* an NbOI2-type monolayer of NbOI2, at +4% strain along the halogen-bridged axis with the other axis held, relaxed from a polar start: r²SCAN (remark: the same calculation in r2SCAN+rVV10 missed its lab check) polar metal displacement dM along the metal–oxygen chain 0.131 Å